Computed values

Al3AsO6 (R3); r2SCAN+rVV10; net spin moment: 0.00 μ_B/atom
BiSbO3 (R-3); DFT-r2SCAN; net spin moment: 0.00 μ_B/atom
Ba2Mn4SbP3 (P4mm); r2SCAN+rVV10; net spin moment: 0.00 μ_B/atom
Tl2CuMnCl6 (Cmcm); r2SCAN+U; net spin moment: 0.40 μ_B/atom
LaMgAl (P-62m); DFT-r2SCAN; net spin moment: 0.00 μ_B/atom
ScZr2ICl6 (P312); r2SCAN+rVV10; net spin moment: 0.00 μ_B/atom
Ba3ZnS4 (P21/m); DFT-r2SCAN; net spin moment: 0.00 μ_B/atom
CaLuPd6Ge (R3m); DFT-r2SCAN; net spin moment: 0.00 μ_B/atom
Na2CoO3 (C2/m); DFT-HSE06; net spin moment: 0.00 μ_B/atom
HfVAl (Cm); DFT-r2SCAN; net spin moment: 0.14 μ_B/atom
Cs3Br2Cl (Immm); DFT-PBE; net spin moment: 0.00 μ_B/atom
KCuPdS3 (C2/m); DFT-r2SCAN; net spin moment: 0.00 μ_B/atom
CaCu3(OH)6Cl2 (C2); r2SCAN+rVV10 (remark: the magnetic order is undecided); net spin moment: 0.00 μ_B/atom
CuPdGaGeSe4 (I-4); r2SCAN+rVV10; net spin moment: 0.00 μ_B/atom
β-cuprous bromide; r2SCAN+rVV10; net spin moment: 0.00 μ_B/atom
iron digermanide (FeGe2) (I4/mcm); DFT-PBEsol; net spin moment: 0.00 μ_B/atom